Computed values

PBEsol predicts that TiAl2 (Immm) (on the lattice of NiAl2) has a density of states within about 0.2 eV of the Fermi energy of 1.380 states/eV per atom and a mean Fermi speed of 2.476 10⁵ m/s.

RPBE predicts that an isolated sheet of Ge2PbC3 (biaxial strain ε_∥ = +2.4%) has a density of states within about 0.2 eV of the Fermi energy of 0.152 states/eV per atom.

r2SCAN gives Cu3In3Sn2 (P4mm) a density of states within about 0.2 eV of the Fermi energy of 0.377 states/eV per atom.

PBEsol gives RhCo (P3m1) a density of states within about 0.2 eV of the Fermi energy of 1.255 states/eV per atom, a mean Fermi speed of 3.029 10⁵ m/s, a spin polarization P close to the Fermi level of -9.95 % and a largest local spin magnetic moment μ_spin of 1.638 μ_B.

PBEsol predicts that GaSn2 (Fm-3m) (same cell size and shape as AgSn2) (remark: doubtful) has a density of states within about 0.2 eV of the Fermi energy of 0.637 states/eV per atom and a mean Fermi speed of 10.04 10⁵ m/s.

PBEsol gives PtNiGeSi (Pm) ((100) in-plane biaxial strain of +1%) a density of states within about 0.2 eV of the Fermi energy of 0.266 states/eV per atom and a mean in-plane stress σ_∥ (positive = tensile) of 2.446 GPa.

PBEsol predicts that ordered W0.5Mo0.5 (Cmmm) ((100) in-plane biaxial strain of +2.4%, no out-of-plane cell relaxation) has a density of states within about 0.2 eV of the Fermi energy of 0.563 states/eV per atom, a mean Fermi speed of 7.377 10⁵ m/s, a strain energy E_s of 36.61 meV/atom and a mean in-plane stress σ_∥ (positive = tensile) of 15.12 GPa.

LDA predicts that Cu3Sn (P63/mmc) (P = 3 GPa) (remark: doubtful: the k-mesh, or the interpolation on it, may be too coarse) has a density of states within about 0.2 eV of the Fermi energy of 0.291 states/eV per atom.

When unstrained Fe (α, Im-3m) is measured, the ordered moment is 2.175 μB (for Fe, 300 K, spin moment). PBE predicts that bcc Fe (Im-3m) (+2% biaxial strain in the (001) plane, other dimensions held) has a density of states within about 0.2 eV of the Fermi energy of 1.008 states/eV per atom, a mean Fermi speed of 3.743 10⁵ m/s, a largest local spin magnetic moment μ_spin of 2.263 μ_B and a mean in-plane stress σ_∥ (positive = tensile) of 7.640 GPa.

TPSS predicts that BVC2 (P3m1) has a density of states within about 0.2 eV of the Fermi energy of 0.324 states/eV per atom.

SCAN predicts that GeSi2C2Sn (Cm) (+1.5% strain applied along the [010] axis) has a density of states within about 0.2 eV of the Fermi energy of 0.028 states/eV per atom.

PBE gives CrH2 (chromium dihydride) (Fm-3m) (remark: not the ground state) a density of states within about 0.2 eV of the Fermi energy of 0.564 states/eV per atom, a mean Fermi speed of 3.281 10⁵ m/s, a spin polarization P close to the Fermi level of 25.33 %, a largest local spin magnetic moment μ_spin of 0.968 μ_B, an orientationally averaged unscreened plasma frequency of 5.344 eV and a product of resistivity and electron mean free path, averaged over directions of 5.991 10⁻¹⁶ Ω m².

AM05 predicts that Nb2W3 (Fmmm) has a density of states within about 0.2 eV of the Fermi energy of 0.501 states/eV per atom.

PBE gives Pt5TlPb (P4/mmm) a density of states within about 0.2 eV of the Fermi energy of 0.453 states/eV per atom.

PW91 gives InAuAlAs3 (Cm) a density of states within about 0.2 eV of the Fermi energy of 0.463 states/eV per atom.

PBEsol gives Cd3SeTe2 (C2) ((001) in-plane biaxial strain of -1.5%) a density of states within about 0.2 eV of the Fermi energy of 0.013 states/eV per atom, a strain energy E_s of 2.347 meV/atom and a mean in-plane stress σ_∥ (positive = tensile) of -0.885 GPa.